reaction Mo(CH2CHCH2)Cp(CO)2(g) + 3 CH3OH(g) → Mo(s) + 8/3 CH3CHCH2(g) + 3 HCHO(g) + 2 CO(g) / RPBE//rev-vdW-DF2 (remark: this method missed its lab check, putting depositions too far uphill) / electronic reaction energy 3.06 eV / reaction free energy with each gas at 1 bar (200 °C) -0.28 eV / reaction free energy with each gas at 1 bar (300 °C) -0.89 eV / reaction free energy with each gas at 1 bar (400 °C) -1.49 eV